DFT results

With HSE06+BSE, we obtain for Xe (Fm-3m) (at 4 GPa) an index of refraction n at a wavelength of 589 nm accounting for electron-hole attraction of 1.897. When Xe (solid, Fm-3m) at ambient pressure is measured, the refractive index is 1.49 (40 K).